Ti at the Σ13 (510)[001] symmetric tilt grain boundary in fcc Al, most stable site, one solute atom per 1.22 nm² by r2SCAN (remark: may depend on the cell's size) -> nearest Al neighbour distance from the Ti solute 2.73 angstrom, Ti solute charge from Bader analysis 0.91 e, volume of the Voronoi polyhedron around the Ti solute 15.6 Å^3